Simulation summary

According to r2SCAN meta-GGA, the (100) surface of Zr2Ge [I4/mmm] (3.9 Å film) has a surface energy σ of 1.8 J/m2. According to DFT (PBEsol), the O′3-type Na3SbCo2O6 (010) surface (4.5 Å slab) has a surface energy σ of 0.7 J/m2. At the DFT (PBEsol) level, the Cu7Rh3 (100) surface [C2/m, #12] (12.9 Å slab) shows a surface energy σ of 2.4 J/m2. At the EAM (force field) level, the Cu2NiPd (11-20) surface [R-3m, #166] (6.5 Å slab) shows a surface energy σ of 1.7 J/m2. According to r2SCAN meta-GGA, the (101) surface of Nb5AlSn2 [I4/mcm] (11.6 Å film) has a surface energy σ of 1.9 J/m2. According to mBEEF, the (100) surface of CaZrP [P4/nmm] (10.2 Å film) (remark: doubtful: it includes the strain energy of another functional's geometry) has a surface energy σ of 1.2 J/m2. At the optB88-vdW level, the (100) surface of Mg4PtCu [I422] (9.6 Å film) (remark: doubtful: it includes the strain energy of another functional's geometry) shows a surface energy σ of 1.2 J/m2. According to DFT (PBEsol), the (101) surface of Zr5Te4 [I4/m] (7.2 Å film) has a surface energy σ of 1.3 J/m2. At the r2SCAN meta-GGA level, the (100) surface of Nb2CN [Imm2] (6.0 Å film) shows a surface energy σ of 2.9 J/m2. At the MACE-MPA-0 (machine-learned potential) level, the (010) surface of ScTeSe [Cmcm] (14.5 Å film) shows a surface energy σ of 0.4 J/m2. At the TM level, the GaIr2Ca2 (100) surface [Immm, #71] (4.0 Å slab) (remark: doubtful: it includes the strain energy of another functional's geometry) shows a surface energy σ of 1.4 J/m2. At the WC level, the (001) surface of LuVO3 [Pnma] (5.1 Å film) (remark: doubtful: it includes the strain energy of another functional's geometry) shows a surface energy σ of 1.6 J/m2.